amorphous germanium silicon oxide (Ge<sub>0.58</sub>Si<sub>0.42</sub>O<sub>2</sub>) was studied in r2SCAN with HSE06's shift (remark: a learned potential made the glass), where its calculated optical band gap E<sub>g</sub> from the Tauc plot equals 5.243 eV and its n at 633 nm equals 1.566.
amorphous aluminum scandium oxide (Al<sub>0.9</sub>Sc<sub>0.1</sub>O<sub>1.5</sub>) was studied in r2SCAN with HSE06's shift (remark: a learned potential made the glass), where its calculated optical band gap E<sub>g</sub> from the Tauc plot equals 6.098 eV and its n at 633 nm equals 1.719.
Within r2SCAN with HSE06's shift, amorphous Hf-La-Mg-O-N (cation ratio Hf:La:Mg = 52:39:9, N/(N+O) = 0.35) (remark: a learned potential made the glass) is found to have a calculated optical band gap E<sub>g</sub> from the Tauc plot of 3.440 eV and a n at 633 nm of 2.280.
Within r2SCAN with HSE06's shift, amorphous indium silicon oxide (Si/(In+Si) = 0.2) (remark: a learned potential made the glass) is found to have a calculated optical band gap E<sub>g</sub> from the Tauc plot of 2.492 eV and a n at 633 nm of 1.990.